DFT results

Crystal; System; Functional; Remark; Result
amorphous In-Ga-Zn oxide (In:Ga:Zn = 1:4:1); "O atom (bonded to 3 Ga; 3.99 Å from the defect) at an O vacancy (charge +2; the missing O was bonded to 1 In, 1 Ga and 1 Zn; nearest metals Zn at 2.2 Å, In at 2.4 Å, Ga at 2.7 Å, Ga at 3.2 Å and Ga at 3.8 Å)"; r²SCAN; "such values missed their lab check; a learned potential made the glass"; "quadrupole coupling C_Q of ¹⁷O 4.78 MHz; field-gradient asymmetry η 0.45"
amorphous Ga-Zn oxide (Ga:Zn = 2:1); "O atom (bonded to 2 Ga and 1 Zn; 3.17 Å from the defect) at an O vacancy (charge 0; the missing O was bonded to 2 Ga and 1 Zn; nearest metals Ga at 1.4 Å, Ga at 1.7 Å, Zn at 2.3 Å, Ga at 3.1 Å and Ga at 3.1 Å)"; r²SCAN; "such values missed their lab check; a learned potential made the glass"; "quadrupole coupling C_Q of ¹⁷O 4.94 MHz; field-gradient asymmetry η 0.33"
In2O3 (amorphous); "O atom (neighbours In at 2.04 Å (which has 4 O), In at 2.07 Å (5 O), In at 2.13 Å (5 O); 2.83 Å from the defect) at an O vacancy (charge +2; the missing O was bonded to 3 In; nearest metals In at 2.3 Å, In at 2.4 Å, In at 3.3 Å, In at 3.4 Å and In at 4.0 Å)"; LAK on r²SCAN geometries; "such values missed their lab check; a learned potential made the glass; includes a lasting rearrangement of the glass"; "quadrupole coupling C_Q of ¹⁷O 4.42 MHz; field-gradient asymmetry η 0.75"
amorphous InGaO_x (In/Ga = 2/1); "O atom (bonded to 4 In; 3.69 Å from the defect) at an O vacancy holding one H (charge +1; as H on metal; the missing O was bonded to 2 In and 1 Ga; nearest metals Ga at 1.9 Å, In at 2.1 Å, In at 2.7 Å, In at 3.3 Å and In at 3.5 Å)"; HSE06 on r²SCAN geometries; "such values missed their lab check; a learned potential made the glass; the sign means little, as η is near 1"; quadrupole coupling C_Q of ¹⁷O 2.05 MHz
amorphous In-Ga-Zn oxide (In:Ga:Zn = 3:1:1); "O atom (bonded to 2 In and 1 Zn; to 2 In and 2 Zn without the defect; 2.99 Å from the defect) at an O vacancy with one H 3.9 Å away (charge -1; as H on metal; the missing O was bonded to 2 In and 1 Zn; the metals nearest to the vacant site are Ga at 1.1 Å, Zn at 1.8 Å, Zn at 2.0 Å, In at 3.3 Å and Zn at 3.4 Å)"; r²SCAN; "such values missed their lab check; a learned potential made the glass; it may ionize in a larger cell; metals trap two of the electrons, and in HSE06 such forms are almost never as stable as charge +1"; "quadrupole coupling C_Q of ¹⁷O -3.70 MHz; field-gradient asymmetry η 0.47"
Ga2O3 (amorphous); "O atom (bonded to 3 Ga; 3.52 Å from the defect) at interstitial H (charge +1; as a hydroxyl; nearest metals Ga at 2.4 Å, Ga at 2.5 Å, Ga at 2.8 Å, Ga at 3.0 Å and Ga at 3.1 Å)"; r²SCAN; "such values missed their lab check; a learned potential made the glass; includes a lasting rearrangement of the glass"; "quadrupole coupling C_Q of ¹⁷O 6.00 MHz; field-gradient asymmetry η 0.64"
amorphous InGaO_x (In/Ga = 1/5); "O atom (bonded to 1 In and 2 Ga; 2.92 Å from the defect) at an O vacancy (charge +2; the missing O was bonded to 1 In and 2 Ga; nearest metals Ga at 2.1 Å, Ga at 2.3 Å, In at 2.4 Å, Ga at 3.1 Å and Ga at 3.2 Å)"; r²SCAN; "such values missed their lab check; a learned potential made the glass; includes a lasting rearrangement of the glass; the sign means little, as η is near 1"; "quadrupole coupling C_Q of ¹⁷O 5.49 MHz; field-gradient asymmetry η 0.91"
amorphous InZnO_x (In/Zn = 5/1); "O atom (bonded to 2 In and 1 Zn; 3.21 Å from the defect) at an O vacancy (charge +2; the missing O was bonded to 3 In; nearest metals In at 2.3 Å, In at 2.5 Å, In at 3.0 Å, In at 3.6 Å and In at 3.7 Å)"; HSE06 on r²SCAN geometries; "such values missed their lab check; a learned potential made the glass; includes a lasting rearrangement of the glass"; quadrupole coupling C_Q of ¹⁷O 4.03 MHz
amorphous In-Zn oxide (In:Zn = 2:1); "O atom (bonded to 3 In and 1 Zn; 3.17 Å from the defect) at an O vacancy holding two H (charge +2; as one H on metal and a hydroxyl; the missing O was bonded to 1 In and 2 Zn; nearest metals Zn at 1.7 Å, In at 2.1 Å, Zn at 2.5 Å, In at 3.4 Å and In at 3.5 Å)"; LAK on r²SCAN geometries; "such values missed their lab check; a learned potential made the glass"; quadrupole coupling C_Q of ¹⁷O 2.59 MHz
amorphous InZnO_x (In/Zn = 1/5); "O atom (bonded to 4 Zn; 3.36 Å from the defect) at an O vacancy (charge 0; the missing O was bonded to 4 Zn; nearest metals Zn at 1.6 Å, Zn at 1.7 Å, Zn at 1.8 Å, Zn at 2.0 Å and Zn at 3.4 Å)"; r²SCAN; "such values missed their lab check; a learned potential made the glass"; "quadrupole coupling C_Q of ¹⁷O -1.48 MHz; field-gradient asymmetry η 0.39"
amorphous GaZnO_x (Ga/Zn = 5/1); "O atom (bonded to 1 Ga and 2 Zn; 3.21 Å from the defect) at an O vacancy holding one H (charge +1; as H on metal; the missing O was bonded to 2 Ga and 1 Zn; nearest metals Ga at 1.8 Å, Ga at 2.2 Å, Zn at 2.4 Å, Ga at 2.9 Å and Ga at 3.1 Å)"; HSE06 on r²SCAN geometries; "such values missed their lab check; a learned potential made the glass"; quadrupole coupling C_Q of ¹⁷O 5.09 MHz
amorphous GaZnO_x (Ga/Zn = 1/1); "O atom (bonded to 2 Ga and 1 Zn; 3.57 Å from the defect) at interstitial H (charge -1; as a hydroxyl; nearest metals Zn at 2.2 Å, Zn at 2.3 Å, Ga at 2.4 Å, Ga at 2.5 Å and Zn at 2.6 Å)"; LAK on r²SCAN geometries; "such values missed their lab check; a learned potential made the glass; metals trap two of the electrons; includes a lasting rearrangement of the glass"; quadrupole coupling C_Q of ¹⁷O 5.23 MHz
non-crystalline In–Ga–Zn oxide with [In]:[Ga]:[Zn] = 2:3:1; O atom (bonded to 3 In and 1 Zn at 1.96 to 2.20 Å), defect-free quenched configuration #7; r²SCAN with semicore states; "such values missed their lab check; a learned potential made the glass"; quadrupole coupling C_Q of ¹⁷O -2.44 MHz
amorphous In-Ga-Zn oxide (In:Ga:Zn = 3:2:1); "O atom (bonded to 3 In; 3.49 Å from the defect) at interstitial H (charge -1; as a hydroxyl; nearest metals Ga at 2.4 Å, Ga at 2.5 Å, In at 2.6 Å, In at 2.9 Å and Ga at 3.3 Å)"; LAK on r²SCAN geometries; "such values missed their lab check; a learned potential made the glass; metals trap two of the electrons, and in HSE06 such forms are almost never as stable as charge +1"; quadrupole coupling C_Q of ¹⁷O 5.50 MHz
amorphous GaZnO_x (Ga/Zn = 1/2); O atom (bonded to 1 Ga and 3 Zn at 1.86 to 2.12 Å), defect-free quenched configuration #3; LAK on r²SCAN geometries; "such values missed their lab check; a learned potential made the glass"; quadrupole coupling C_Q of ¹⁷O 2.73 MHz
amorphous In-Ga oxide (In:Ga = 1:1); "O atom (bonded to 3 In and 1 Ga; to 2 In and 1 Ga without the defect; 2.74 Å from the defect) at interstitial H (charge -1; as H on metal; nearest metals Ga at 1.5 Å, Ga at 1.7 Å, Ga at 2.9 Å, In at 3.0 Å and In at 3.3 Å)"; LAK on r²SCAN geometries; "such values missed their lab check; a learned potential made the glass; usually not the lowest form at this charge"; quadrupole coupling C_Q of ¹⁷O 2.08 MHz
non-crystalline In–Ga–Zn oxide with [In]:[Ga]:[Zn] = 1:1:2; "O atom (neighbours Ga at 1.80 Å (which has 4 O), Ga at 1.87 Å (4 O), In at 2.13 Å (6 O); 2.96 Å from the defect) at an O vacancy holding one H (charge +1; as H on metal; the missing O was bonded to 1 Ga and 3 Zn; nearest metals Zn at 1.8 Å, Zn at 1.8 Å, Zn at 2.2 Å, Ga at 2.7 Å and Zn at 3.3 Å)"; LAK on r²SCAN geometries; "such values missed their lab check; a learned potential made the glass"; "quadrupole coupling C_Q of ¹⁷O 5.19 MHz; field-gradient asymmetry η 0.49"
non-crystalline In–Ga–Zn oxide with [In]:[Ga]:[Zn] = 1:2:1; "O atom (bonded to 2 Ga and 1 Zn; 3.76 Å from the defect) at interstitial H (charge -1; as a hydroxyl; nearest metals Ga at 2.4 Å, Zn at 2.6 Å, In at 3.0 Å, Ga at 3.1 Å and Ga at 3.5 Å)"; HSE06 on r²SCAN geometries; "such values missed their lab check; a learned potential made the glass; it may ionize in a larger cell; metals trap two of the electrons, and in HSE06 such forms are almost never as stable as charge +1"; quadrupole coupling C_Q of ¹⁷O 5.63 MHz
amorphous In-Ga-Zn oxide (In:Ga:Zn = 10:1:1); O atom (bonded to 4 In at 2.09 to 2.30 Å) (the lower in coupling of 2 such), defect-free, quenched sample 6; LAK on r²SCAN geometries; "such values missed their lab check; a learned potential made the glass"; quadrupole coupling C_Q of ¹⁷O 1.76 MHz
amorphous In-Zn oxide (In:Zn = 1:2); "O atom (bonded to 1 In and 3 Zn; 2.79 Å from the defect) at an O vacancy with one H 2.9 Å away (charge -1; as H on metal; the missing O was bonded to 4 Zn; the metals nearest to the vacant site are Zn at 1.5 Å, Zn at 1.6 Å, Zn at 1.8 Å, Zn at 2.3 Å and Zn at 3.2 Å)"; r²SCAN; "such values missed their lab check; a learned potential made the glass; it may ionize in a larger cell; metals trap two of the electrons, and in HSE06 such forms are almost never as stable as charge +1"; "quadrupole coupling C_Q of ¹⁷O 1.62 MHz; field-gradient asymmetry η 0.51"
amorphous InGaO_x (In/Ga = 1/2); "O atom (bonded to 3 In and 1 Ga; 3.99 Å from the defect) at an O vacancy holding two H (charge 0; as two H on metals; the missing O was bonded to 3 Ga; nearest metals Ga at 1.9 Å, Ga at 2.3 Å, Ga at 2.4 Å, Ga at 2.9 Å and Ga at 3.0 Å)"; LAK on r²SCAN geometries; "such values missed their lab check; a learned potential made the glass"; quadrupole coupling C_Q of ¹⁷O 4.20 MHz
non-crystalline In–Ga–Zn oxide with [In]:[Ga]:[Zn] = 2:1:3; "O atom (bonded to 1 In and 3 Zn; 3.29 Å from the defect) at an O vacancy holding one H (charge +1; as H on metal; the missing O was bonded to 4 In; nearest metals In at 2.1 Å, In at 2.2 Å, In at 2.4 Å, In at 2.7 Å and Zn at 3.0 Å)"; HSE06 on r²SCAN geometries; "such values missed their lab check; a learned potential made the glass"; quadrupole coupling C_Q of ¹⁷O -4.01 MHz
non-crystalline In–Ga–Zn oxide with [In]:[Ga]:[Zn] = 5:1:3; O atom (bonded to 1 In, 2 Ga and 1 Zn at 1.90 to 2.25 Å), defect-free quenched configuration #6; LAK on r²SCAN geometries; "such values missed their lab check; a learned potential made the glass"; quadrupole coupling C_Q of ¹⁷O 1.46 MHz
non-crystalline In–Ga–Zn oxide with [In]:[Ga]:[Zn] = 1:3:6; "O atom (bonded to 1 In and 2 Ga; 2.80 Å from the defect) at interstitial H (charge -1; as a hydroxyl; nearest metals Zn at 2.4 Å, Zn at 2.4 Å, Ga at 2.6 Å, In at 2.7 Å and Ga at 3.0 Å)"; LAK on r²SCAN geometries; "such values missed their lab check; a learned potential made the glass; metals trap two of the electrons, and in HSE06 such forms are almost never as stable as charge +1; includes a lasting rearrangement of the glass"; quadrupole coupling C_Q of ¹⁷O 4.70 MHz
amorphous GaZnO_x (Ga/Zn = 1/5); O atom (bonded to 4 Zn at 1.90 to 2.32 Å), defect-free quenched configuration #3; LAK on r²SCAN geometries; "such values missed their lab check; a learned potential made the glass"; quadrupole coupling C_Q of ¹⁷O 2.60 MHz
amorphous In-Zn oxide (In:Zn = 1:3); "O atom (bonded to 2 In and 2 Zn; 2.89 Å from the defect) at an O vacancy with one H 2.4 Å away (charge -1; as H on metal; the missing O was bonded to 1 In and 3 Zn; the metals nearest to the vacant site are In at 1.7 Å, Zn at 1.8 Å, Zn at 2.0 Å, Zn at 2.3 Å and In at 3.3 Å)"; r²SCAN; "such values missed their lab check; a learned potential made the glass; it may ionize in a larger cell; metals trap two of the electrons, and in HSE06 such forms are almost never as stable as charge +1"; "quadrupole coupling C_Q of ¹⁷O -2.79 MHz; field-gradient asymmetry η 0.10"